CuDyOTe [P4/nmm, tetragonal] by r2SCAN+SOC -> density of states within about 0.4 eV of the Fermi level 0.548 states/eV per atom, largest spin moment on one atom 4.643 μB, largest orbital moment on one atom, in size 0.825 μB
GdAsO4 [I41/amd] by r²SCAN (remark: doubtful) -> hole mass (harmonic mean over directions) 2.237 m_e